At the r2SCAN with spin–orbit coupling level, HgVO3 in P-1 shows an equilibrium electron-hole pair density of the undoped crystal at 900 K of 1.2e+15 cm^-3.
According to DFT-r2SCAN, monoclinic CoNi2Se4 in No. 8 has a Curie–Weiss θ of -228 K.
According to HSE06 with spin–orbit coupling, tetragonal BiGaCo2Nb2 in No. 122 has a 600 K conductivity-to-relaxation-time ratio (undoped) of 3.7e-05 ×10¹⁸ per Ω m s and a 900 K conductivity-to-relaxation-time ratio (undoped) of 0.0047 ×10¹⁸ per Ω m s.
According to r2SCAN+rVV10 with HSE06 band edges, a CrB4 (001)/ZnAs (001) stack (remark: this method failed a lab check: a barrier's change between two metals on one substrate) has a Φ_Bn of 0.48 eV and a Φ_Bp of 0.43 eV.
According to DFT-r2SCAN, La4SnSb in C2/c has a ρλ along the worst axis of 78.6 ×10⁻¹⁶ Ω m².
At the r2SCAN with spin–orbit coupling level, tetragonal Al5Mn2Hf in No. 139 shows an orbital magnetic moment of manganese with spins along c of 0.023 μB and a Mn orbital magnetic moment (spin quantization axis along a) of 0.026 μB.
At the DFT-r2SCAN level, rhombohedral Pt6Ni3LaCa2 in No. 166 shows a Curie–Weiss θ of 174 K.
According to DFT-r2SCAN, the 197Au Mössbauer spectrum of tetragonal Zn2AuSc2 in No. 107 has an Au quadrupole splitting of -1.78 mm/s, a V_zz(Au) of -16.8 ×10²¹ V/m² and an asymmetry parameter η of the Au EFG tensor of 0.00.
According to r2SCAN with spin–orbit coupling, Ni2FeGe in P4/mmm has a MCA constant of 1.55 MJ/m³ and a magnetocrystalline anisotropy energy of 0.45 meV per magnetic atom.
According to r2SCAN with spin–orbit coupling, SrVCoAs2 in I-4m2 has a MCA constant of -0.56 MJ/m³ and a magnetocrystalline anisotropy energy of -0.17 meV per magnetic atom.
At the r2SCAN with HSE06 band edges level, an YAg contact on CdZnTe2 (001) (remark: this method failed its lab check) shows a Φ_Bn of 0.46 eV.
At the r2SCAN with HSE06 band edges level, a missing Lu atom (v_Lu) in tetragonal scheelite NbLuO4 (remark: further charges may be stable) shows a number of unpaired electrons (q = +1) of 0.00 and a number of unpaired electrons (q = 0) of 1.
At the DFT-r2SCAN level, a neutral missing Ga atom (Va_Ga) in L21 GaVCo2 (Ga-rich limit) (remark: ends as Co on Ga's site beside a vacancy of Co) shows a change in net magnetic moment of 2.9 μB.
At the DFT-r2SCAN level, monoclinic Ga3IrMg3 in No. 12 shows a V_zz(Ir) of -17.7 ×10²¹ V/m², an asymmetry parameter η of the Ir EFG tensor of 0.34, an absolute value of the nuclear quadrupole coupling constant of iridium of 349 MHz and a frequency of the uppermost Ir NQR line of 178 MHz.
At the r2SCAN+rVV10 level, monoclinic Np2Tl3LiSe6 in No. 12 shows a magnetic moment per atom of 0.00 μB/atom.
According to DFT-r2SCAN, Ca2Ir2Si2B in C2/m has a V_zz(Ir) of 6.30 ×10²¹ V/m² and an asymmetry parameter η of the Ir EFG tensor of 0.95.
According to DFT-HSE06, electrons in tetragonal Y4Si2O7S3 in No. 141 has a S (900 K, doping 1e+21 cm⁻³) of -62 μV K⁻¹.
At the r2SCAN with spin–orbit coupling level, Mn5CuAl6 in Cmmm shows an orbital magnetic moment of copper with spins along c of 0.004 μB.
According to DFT-r2SCAN, hexagonal Zn5Au3Mn in No. 193 has a V_zz(Au) of -13.3 ×10²¹ V/m² and an asymmetry parameter η of the Au EFG tensor of 0.81.
At the DFT-r2SCAN level, the 197Au Mössbauer spectrum of tetragonal AuMg4Sc5 in No. 123 shows an Au quadrupole splitting of -1.50 mm/s, a V_zz(Au) of -14.1 ×10²¹ V/m² and an asymmetry parameter η of the Au EFG tensor of 0.00.
According to r2SCAN+rVV10, monoclinic TcRb2S3 in No. 12 has a ΔE to next VB (same spin) of 0.08 eV.
According to r2SCAN+rVV10 with HSE06 band edges, an O self-interstitial (O_i) in orthorhombic MoZnTeO6 in No. 18 (growth conditions giving the lowest defect formation energy) has a formation energy (charge +2, Fermi level at VBM) of 0.42 eV and a formation energy (charge +1, Fermi level at VBM) of 1.22 eV.
At the r2SCAN with spin–orbit coupling level, HfVF6 in Fm-3m shows a MCA constant of -0.014 MJ/m³ and a magnetocrystalline anisotropy energy of -0.012 meV per magnetic atom.
At the r2SCAN with HSE06's shift level, amorphous Ge5Te81Se14 shows a computed optical gap E_opt from Tauc extrapolation of 0.706 eV.